Simulation summary

r2SCAN gives germanium substituting for aluminum in BaSr₂AlO₄F in I4/mcm (site fraction 1/4) a net spin moment of the cell of 1 μB and a largest spin moment on one atom of 0.152 μB. PBEsol gives TiMo₃Ge₈ in Pm a reflectance at 589 nm of 47.98 %, a refractive index at 589 nm of 4.741, an extinction coefficient at 589 nm of 1.868, a refractive index at 193 nm of 1.586 and an extinction coefficient at 193 nm of 3.143. vdW-DF2 predicts that H8N2IBr in P4mm has a bulk modulus of 12 GPa. r2SCAN predicts that germanium substituting for aluminum in IrCoPtAl in P4mm (with 25% germanium) has a density of states within about 0.4 eV of the Fermi level of 0.458 states/eV per atom, a spin polarisation near the Fermi level of -40.84 %, a net spin moment of the cell of 10.23 μB and a largest spin moment on one atom of 2.215 μB. r²SCAN+D3(BJ) predicts that a 2D form of Bi₂Sb₄Se₃Te₆ in Cm (thickness of 2 layers) has a mean distance to the nearest neighbour of 2.990 Å, a height between the outermost atoms of 17.36 Å and a mean spacing of the layers of 10.21 Å. rVV10 gives a neutral Sn vacancy (next to 6 Ag, 2 In and 4 Sn) in Au2Ag7InSn2 in Amm2 (36-atom cell) (remark: doubtful) a density of states within about 0.4 eV of the Fermi level of 0.249 states/eV per atom. rVV10 predicts that Ti substituting for Sb in tetradymite-type Sb2SeTe2 in R-3m (1 in 14) has a lattice constant a of 4.292 Å, a lattice constant c of 30.15 Å, a mean distance from the doped site to its 6 nearest neighbours of 2.785 Å and a change in volume per atom of -0.793 %. r2SCAN predicts that a (110)-oriented surface of Hf₂Zn₂Ga in Cmmm (film thickness 12.0 Å) has a work function of 3.8 eV. HSE06 gives the (11-20) surface of MgInVCl6 in P312 (6.3 Å film) an electron affinity of 4.6 eV. r2SCAN gives iron substituting for arsenic in Cu₃AsS₄ in P4̄3m (site fraction 1/4) a lattice constant a of 5.242 Å, a mean distance from the doped site to its 4 nearest neighbours of 2.258 Å and a change in volume per atom of -0.965 %. HSE06 predicts that a (112̄0)-oriented surface of In₄NP₃ in P3m1 (film thickness 6.0 Å) has an electron affinity of 4.1 eV. HSE06 predicts that a neutral sulfur vacancy defect (next to 1 Mg and 3 Zn) in Mg₃Zn₃S₂Te₄ in Cm (periodic cell with 36 atoms) has a theoretical widest gap near the Fermi level of 2.271 eV and a theoretical gap between filled and empty levels of 2.271 eV.